Simulation summary

Mg3Cd3Zn2Se8 (space group P-4), neutral vacant Se site (VSe) (next to 2 Cd, 1 Mg and 1 Zn), 32-atom cell by HSE06 → calculated max. energy gap near EF 2.267 eV, calculated E_gap (HOMO-LUMO) 2.267 eV
SrAl2Te4 (space group Cccm) by r²SCAN+rVV10 → calculated max. energy gap near EF 1.924 eV, calculated E_gap (HOMO-LUMO) 1.924 eV
Mg2Si2PAs3 (space group C2) by r²SCAN-L → calculated max. energy gap near EF 1.486 eV, calculated E_gap (HOMO-LUMO) 1.486 eV
MgCd3STe3 (space group P3m1), substitutional Cl on the S site (ClS), 1 in 4 by HLE17 → calculated max. energy gap near EF 1.382 eV, calculated E_gap (HOMO-LUMO) 0.000 eV
1T-tin(IV) selenide (space group P-3m1), substitutional Au on the Sn site (AuSn), 1 in 9 by r²SCAN+rVV10 (remark: doubtful: the cells may differ in a second way, such as a distortion that only some of them made, so their differences needn't come from the stated change) → calculated max. energy gap near EF 0.738 eV, calculated E_gap (HOMO-LUMO) 0.000 eV [measured: undoped SnSe2 (CdI2 type (C6), P-3m1): band gap = 1.0 eV (indirect)]
InP (indium monophosphide), Er at the In position, 1 of 16 replaced by HSE06 (remark: doubtful) → calculated max. energy gap near EF 1.557 eV [measured: undoped InP (zinc blende, F-43m): band gap = 1.34 eV (300 K)]
In4AlPAs4 (space group I-4m2), substitutional Sn on the In site (SnIn) (next to 2 As and 2 P), 1 in 12 by HSE06 → calculated max. energy gap near EF 0.701 eV, calculated E_gap (HOMO-LUMO) 0.000 eV
MgCdZn2O4 (space group P2/m) by r²SCAN+D4 → calculated max. energy gap near EF 1.266 eV, calculated E_gap (HOMO-LUMO) 1.266 eV
BeCu2SnTe4 (space group I-4), substitutional S on the Te site (STe), 1 in 16 by PBEsol+D3(BJ) (remark: doubtful) → calculated max. energy gap near EF 0.257 eV
BaLaAgS3 (space group Cmcm) by r²SCAN → calculated max. energy gap near EF 2.197 eV, calculated E_gap (HOMO-LUMO) 2.197 eV
Fr2AgBiCl6 (space group Fm-3m), neutral vacant Fr site (VFr), 30-atom cell by mBEEF → calculated max. energy gap near EF 2.344 eV, calculated E_gap (HOMO-LUMO) 0.000 eV
La2Y2Sc2O9 (space group Cm), neutral Y-on-La antisite (site 1 of 2), 30-atom cell by r²SCAN+rVV10 → calculated max. energy gap near EF 4.092 eV, calculated E_gap (HOMO-LUMO) 4.092 eV